ordered Hf$_{1.5}$Zr$_{0.5}$InC in P3m1, #156 was studied in r²SCAN (remark: metallic, and in good metals electrons carry most of the heat), where its electronic thermal conductivity by Wiedemann Franz at 300 K equals 55 W/(m K), its bulk over shear modulus equals 1.38, its longitudinal sound speed equals 5.10 km/s, its transverse sound speed equals 3.10 km/s, its mean sound speed equals 3.42 km/s, its Debye temperature equals 390 K and its minimum lattice thermal conductivity equals 0.92 W/(m K).